Simulation summary

[DFT-r2SCAN] InZn2Sb2 in I4/mmm, biaxially strained by +2.4% in the (110) plane, cell otherwise fixed: average nearest-neighbor distance = 2.905 Å, shortest Sb–neighbor distance in the first coordination shell = 2.736 Å, distance from antimony to the furthest atom in its first coordination sphere = 2.736 Å
[DFT-PBEsol] SnTiO4 in P212121, lattice parameters set to TiVO4 values (remark: doubtful: the cells may differ in a second way, such as a distortion that only some of them made, so their differences needn't come from the stated change): average nearest-neighbor distance = 1.907 Å, Sn-site bond length averaged over the 6 nearest neighbours = 2.033 Å
[DFT-HSE06] AlIn5P6 in Pm, lattice parameters set to In5AlAs6 values: average nearest-neighbor distance = 2.572 Å, P-site bond length averaged over the 4 nearest neighbours = 2.612 Å
[DFT-r2SCAN] nickel germanide in P213, uniaxial [111] strain of +2%, laterally clamped: average nearest-neighbor distance = 2.433 Å, shortest Ni–neighbor distance in the first coordination shell = 2.426 Å, distance from nickel to the furthest atom in its first coordination sphere = 2.926 Å
[DFT-r2SCAN] BaTiSe3 in P3m1, on the lattice of BaTiS3: average nearest-neighbor distance = 2.630 Å, mean first-shell distance ⟨R⟩ for the Se site = 2.825 Å
[DFT-HSE06] HgPb4S5 in I4 (remark: doubtful: two programs disagree under PBEsol): average nearest-neighbor distance = 2.780 Å, Hg-site bond length averaged over the 5 nearest neighbours = 2.755 Å
[DFT-r2SCAN] In2KTlO2 in Cm, lattice parameters set to CsKIn2O2 values: average nearest-neighbor distance = 2.428 Å, Tl-site bond length averaged over the 3 nearest neighbours = 3.245 Å
[DFT-r2SCAN] Pd6AuCu3 in C2, lattice parameters set to Cu3AuAg6 values: average nearest-neighbor distance = 2.760 Å, Pd-site bond length averaged over the 12 nearest neighbours = 2.813 Å